First-principles data

- Ta2FeCo9 (space group P4/mmm): DFT (r2SCAN) mean interband ε″ (800–2500 nm) 46
- TbOsB2 (space group Pnma): DFT (r2SCAN) mean interband ε″ (800–2500 nm) 24
- Sc3Co2In (space group P4/mmm): DFT (r2SCAN) mean interband ε″ (800–2500 nm) 20
- SrNiSb (space group P63/mmc): r2SCAN+rVV10 mean interband ε″ (800–2500 nm) 14
- Lu5Ge3C (space group P63/mcm): DFT (r2SCAN) mean interband ε″ (800–2500 nm) 22
- Zr3NiPtAuAl3 (space group P-6): DFT (r2SCAN) mean interband ε″ (800–2500 nm) 41
- Hf2NiC (space group Cmcm): DFT (r2SCAN) mean interband ε″ (800–2500 nm) 19
- Hf3IrAl3Si2 (space group P-62m): DFT (r2SCAN) mean interband ε″ (800–2500 nm) 33
- ZrNb3Ru4 (space group Pmmm): DFT (r2SCAN) mean interband ε″ (800–2500 nm) 33
- ScMgZn (space group P63/mmc): DFT (r2SCAN) mean interband ε″ (800–2500 nm) 18
- Nb4SnGeC2 (space group P-6m2): DFT (r2SCAN) mean interband ε″ (800–2500 nm) 42
- Rh4Pt4Sn (space group I4/mmm): DFT (r2SCAN) mean interband ε″ (800–2500 nm) 61
- YAuAl3 (space group Pnma): DFT (r2SCAN) mean interband ε″ (800–2500 nm) 35
- Ta2CrCo3 (space group R-3m): DFT (r2SCAN) mean interband ε″ (800–2500 nm) 53
- Ti2GaAl6 (space group C2/m): DFT (r2SCAN) mean interband ε″ (800–2500 nm) 46
- Zr10Ir3Pt3 (space group P-62m): DFT (r2SCAN) mean interband ε″ (800–2500 nm) 38
- Ti5Fe4Ir (space group P4/mmm): DFT (r2SCAN) mean interband ε″ (800–2500 nm) 34
- InTi4S8 (space group R-3m): DFT (r2SCAN) mean interband ε″ (800–2500 nm) 13
- Ti2GaN (space group R3m): DFT (r2SCAN) mean interband ε″ (800–2500 nm) 28
- Sc3Hf (space group Imm2): DFT (r2SCAN) mean interband ε″ (800–2500 nm) 25
- Ba2RuRhSi2 (space group P-4m2): r2SCAN+rVV10 mean interband ε″ (800–2500 nm) 17
- Mg2WRh5B2 (space group P4/mbm): DFT (r2SCAN) mean interband ε″ (800–2500 nm) 30
- Pd2AgGa2 (space group P4/mbm): DFT (r2SCAN) mean interband ε″ (800–2500 nm) 19
- Y3Ru2Sn3 (space group C2/m): DFT (r2SCAN) mean interband ε″ (800–2500 nm) 37
- CaYB12 (space group Fm-3m): DFT (r2SCAN) mean interband ε″ (800–2500 nm) 8.9
- Y4PTe2Se (space group P2/m): r2SCAN+rVV10 mean interband ε″ (800–2500 nm) 15
- MgNbPd6 (space group P4/mmm): DFT (r2SCAN) mean interband ε″ (800–2500 nm) 30
- Nb2Ga5 (space group P4/mbm): DFT (r2SCAN) mean interband ε″ (800–2500 nm) 38
- BaAg4Au8 (space group I4/mmm): DFT (r2SCAN) mean interband ε″ (800–2500 nm) 49
- hexagonal Y3Ge5 (space group P-62c): DFT (r2SCAN) mean interband ε″ (800–2500 nm) 33
- Nb2V3Ni (space group R-3m): DFT (r2SCAN) mean interband ε″ (800–2500 nm) 51
- CeY2N3 (space group P-3m1): DFT (r2SCAN) mean interband ε″ (800–2500 nm) 6.1